First-principles data

compound; space group; method; theoretical spin-orbit-corrected G0W0 minimum direct gap [eV]; theoretical energy difference between the lowest direct and fundamental quasiparticle gaps (G₀W₀ including spin–orbit coupling) [eV]
Ra₂MgTeO₆; No. 186; G0W0 from r2SCAN (with r2SCAN's spin-orbit coupling added); 5.18; 0.00
rubidium thallium scandium fluoride RbTl₂ScF₆; No. 225; G0W0 from r2SCAN (with r2SCAN's spin-orbit coupling added); 7.38; 0.00
ferroelectric NaNO₂; -; G0W0 from r2SCAN (without spin-orbit coupling, for such light atoms); 7.28; 0.19
BaAlO(BO₃); No. 62; G0W0 from r2SCAN (with r2SCAN's spin-orbit coupling added); 6.71; 0.00
SbAsTe2I2; Cm; G0W0 from r2SCAN (with r2SCAN's spin-orbit coupling added); 1.43; 0.32
barium tantalum oxide BaTa₂O₆; No. 38; G0W0 from r2SCAN (with r2SCAN's spin-orbit coupling added); 4.79; 0.65
Na₂TeI₆; No. 148; G0W0 from r2SCAN (with r2SCAN's spin-orbit coupling added); 2.80; 0.15
CaAl2Si2-type BaMg₂As₂; No. 164; G0W0 from r2SCAN (with r2SCAN's spin-orbit coupling added); 2.51; 0.53
barium strontium mercury oxide BaSrHg₂O₄; No. 164; G0W0 from r2SCAN (with r2SCAN's spin-orbit coupling added); 4.64; 0.07
BiAs2Te3I3; C2/m; G0W0 from r2SCAN (with r2SCAN's spin-orbit coupling added); 1.28; 0.20
cubic RbMgF₃; -; G0W0 from r2SCAN (with r2SCAN's spin-orbit coupling added); 12.34; 0.12
Sr₂YSbO₆; No. 14; G0W0 from r2SCAN (with r2SCAN's spin-orbit coupling added); 6.57; 0.07
Tl2BaF8; C2/m; G0W0 from r2SCAN (with r2SCAN's spin-orbit coupling added); 5.02; 0.06
KIOF₄; No. 11; G0W0 from r2SCAN (with r2SCAN's spin-orbit coupling added); 8.85; 0.00
Sr₃P₂S₈; No. 166; G0W0 from r2SCAN (with r2SCAN's spin-orbit coupling added); 3.16; 0.00
barium hafnium selenide BaHfSe₃; No. 62; G0W0 from r2SCAN (with r2SCAN's spin-orbit coupling added); 1.37; 0.00
MoSBr; No. 216; G0W0 from r2SCAN (with r2SCAN's spin-orbit coupling added); 1.69; 0.01
(H₃O)₂NaAl₃F₁₂; No. 194; G0W0 from r2SCAN; 12.76; 0.00
barium iodide BaI₂; No. 129; G0W0 from r2SCAN (with r2SCAN's spin-orbit coupling added); 4.59; 0.01
thallium lead bismuth fluoride TlPbBiF₆; No. 174; G0W0 from r2SCAN (with r2SCAN's spin-orbit coupling added); 5.55; 0.00
K2PtCl6-type Rb₂HfCl₆; -; G0W0 from r2SCAN (with r2SCAN's spin-orbit coupling added); 6.97; 0.00
barium yttrium aluminum oxide Ba₂YAlO₅; No. 11; G0W0 from r2SCAN (with r2SCAN's spin-orbit coupling added); 5.82; 0.02
rubidium yttrium chloride Rb₃YCl₆; No. 14; G0W0 from r2SCAN (with r2SCAN's spin-orbit coupling added); 8.78; 0.09
Li₂SiF₆; No. 149; G0W0 from r2SCAN (without spin-orbit coupling, for such light atoms); 14.29; 0.14